Task: estimate the PBE result for beta-chromium(III) oxyhydroxide (#31).
Answer: calculated density 4.45 g/cc and E_coh per atom 4.77 eV atom⁻¹
In experiments on CrO(OH) (bracewellite, Pnma), the density is 4.286 g/cm³ (calculated from X-ray cell).

Q: What does PBE give for LiLaPdPb (F-43m)?
A: The calculated density is 8.64 g/cc, the decomposition energy ΔEd (compound minus competing phases) is 18 meV/atom and the E_coh per atom is 3.75 eV atom⁻¹.

Task: estimate the r2SCAN result for HfNbF6 (#225).
Answer: calculated density 4.30 g/cc, decomposition energy ΔEd (compound minus competing phases) 220 meV/atom and E_coh per atom 5.64 eV atom⁻¹

Task: estimate the r2SCAN result for CdTiO3 (cadmium metatitanate) (#14).
Answer: calculated density 5.80 g/cc and E_coh per atom 5.34 eV atom⁻¹
In the lab, CdTiO3 (orthorhombic, Pnma) shows a density of 6.5 g/cm³ (298 K).

Q: What does PBE give for Mg4RhAu (#140)?
A: The calculated density is 5.55 g/cc, the E_coh per atom is 2.89 eV atom⁻¹ and the total density of states (TDOS) at EF is 0.38 per eV per atom.

Q: What does r2SCAN+rVV10 give for Ta5WTe4 (#12) (without spin polarization)?
A: The calculated density is 11.89 g/cc, the E_coh per atom is 6.27 eV atom⁻¹ and the total density of states (TDOS) at EF is 0.427 per eV per atom.

Q: What does r2SCAN give for LiV3O6(TeO3)2 (#2)?
A: The calculated density is 4.39 g/cc, the decomposition energy ΔEd (compound minus competing phases) is -3 meV/atom and the E_coh per atom is 5.04 eV atom⁻¹.

Q: What does r2SCAN give for CsFe2O4 (#182)?
A: The calculated density is 4.03 g/cc, the decomposition energy ΔEd (compound minus competing phases) is 41 meV/atom and the E_coh per atom is 4.67 eV atom⁻¹.

Task: estimate the r2SCAN result for MnFe2N (#20).
Answer: calculated density 6.89 g/cc, decomposition energy ΔEd (compound minus competing phases) 190 meV/atom, E_coh per atom 4.44 eV atom⁻¹ and total density of states (TDOS) at EF 0.29 per eV per atom

Q: What does r2SCAN give for ThZrFe4 (#216)?
A: The calculated density is 9.35 g/cc, the decomposition energy ΔEd (compound minus competing phases) is 145 meV/atom, the E_coh per atom is 5.01 eV atom⁻¹ and the total density of states (TDOS) at EF is 1.14 per eV per atom.

Task: estimate the r2SCAN result for DyMn4O8 (#8).
Answer: calculated density 5.80 g/cc and decomposition energy ΔEd (compound minus competing phases) 85 meV/atom

Q: What does r2SCAN+rVV10 give for Fr3Ra2SbBr4 (#166)?
A: The calculated density is 6.51 g/cc and the decomposition energy ΔEd (compound minus competing phases) is 56 meV/atom.

Task: estimate the r2SCAN+rVV10 result for Tl2WO4 (P-3m1).
Answer: calculated density 8.11 g/cc, decomposition energy ΔEd (compound minus competing phases) 12 meV/atom and E_coh per atom 5.25 eV atom⁻¹
Experiment gives Tl2WO4 (hexagonal) a density of 7.854 g/cm³.

Q: What does r2SCAN+U give for Al3Cr5O12 (R3)?
A: The calculated density is 4.78 g/cc.

Task: estimate the r2SCAN result for CsTaO3 (P4mm).
Answer: calculated density 6.65 g/cc and E_coh per atom 6.23 eV atom⁻¹

Q: What does r2SCAN give for Li2PbO2 (#15)?
A: The calculated density is 7.04 g/cc, the decomposition energy ΔEd (compound minus competing phases) is 55 meV/atom and the E_coh per atom is 3.96 eV atom⁻¹.